r²SCAN+D3(BJ) run on ordered Zr0.5Ti0.5Te2 in P2/m, +2.4% biaxial strain parallel to (100), zero out-of-plane strain finished: energy relative to the unstrained structure = 10.06 meV/atom, half-trace of the in-plane stress tensor (compression negative) = 2.280 GPa
DFT-PBEsol run on CuGaSe4Sn in I-4, +2% biaxial strain parallel to (001), zero out-of-plane strain finished: energy relative to the unstrained structure = 4.387 meV/atom, half-trace of the in-plane stress tensor (compression negative) = 1.479 GPa
DFT-PBEsol run on NO2SrTa in Ima2, -3% (001) biaxial strain finished: energy relative to the unstrained structure = 33.47 meV/atom, half-trace of the in-plane stress tensor (compression negative) = -13.27 GPa
HSEsol run on bismuth-IV in Cmce, -2% [010] uniaxial strain (remark: doubtful) finished: energy relative to the unstrained structure = 1.890 meV/atom
PET-MAD-S 1.6+D3(BJ) (machine-learned potential) run on Ba3O7Ti2 in Imm2, -2% (010) biaxial strain finished: energy relative to the unstrained structure = 7.934 meV/atom, half-trace of the in-plane stress tensor (compression negative) = -4.976 GPa
rigid-ion Morse (force field) run on AlGeLiO6Si in P2, -0.5% (010) biaxial strain finished: energy relative to the unstrained structure = 0.235 meV/atom, half-trace of the in-plane stress tensor (compression negative) = -0.550 GPa
PET-OMAD-S (machine-learned potential) run on Al2N8Sc3Y3 in R3m, under uniaxial strain of +1.5% in the [1-100] direction, other dimensions fixed finished: energy relative to the unstrained structure = 2.854 meV/atom, σ (uniaxial, tension positive) = 5.169 GPa
DFT-r2SCAN run on ordered K0.75Na0.25NbO3 in Im-3m, -3.6% biaxial strain parallel to (111), zero out-of-plane strain finished: energy relative to the unstrained structure = 52.05 meV/atom, half-trace of the in-plane stress tensor (compression negative) = -19.32 GPa
DFT-r2SCAN run on AuBa2N in Cmcm, +2% biaxial strain parallel to (001), zero out-of-plane strain finished: energy relative to the unstrained structure = 5.830 meV/atom, half-trace of the in-plane stress tensor (compression negative) = 1.817 GPa
DFT-PBEsol run on GaIn6N7 in R3, under uniaxial strain of +2.4% in the [1-100] direction, other dimensions fixed finished: energy relative to the unstrained structure = 5.885 meV/atom, σ (uniaxial, tension positive) = 5.464 GPa
EAM (force field) run on Co3Ni2PdPt2 in Pmmm, under uniaxial strain of +2.4% in the [001] direction, other dimensions fixed finished: energy relative to the unstrained structure = 5.212 meV/atom, σ (uniaxial, tension positive) = 5.560 GPa
PET-MAD-S 1.6 (machine-learned potential) run on Al2CoCu2Nb in Pmma, under uniaxial strain of +2% in the [010] direction, other dimensions fixed finished: energy relative to the unstrained structure = 3.278 meV/atom, σ (uniaxial, tension positive) = 3.858 GPa
Stillinger-Weber (force field) run on Hg3SSe5Zn3 in P3m1, +3.6% (0001) biaxial strain finished: energy relative to the unstrained structure = 22.41 meV/atom, half-trace of the in-plane stress tensor (compression negative) = 3.917 GPa
GFN1-xTB (tight binding) run on As3Ga6P2Sb in Cm, under uniaxial strain of +3% in the [001] direction, other dimensions fixed finished: energy relative to the unstrained structure = 8.293 meV/atom, σ (uniaxial, tension positive) = 3.311 GPa
PET-MAD-S 1.6 (machine-learned potential) run on Cu5Sn in R32, +2.25% shear strain between [1-100] and [0001] finished: energy relative to the unstrained structure = 0.993 meV/atom, shearing stress (τ) = 1.067 GPa
DFT-PBEsol run on Ga4NP3 in P3m1, under uniaxial strain of +2% in the [1-100] direction, other dimensions fixed finished: energy relative to the unstrained structure = 3.240 meV/atom, σ (uniaxial, tension positive) = 2.933 GPa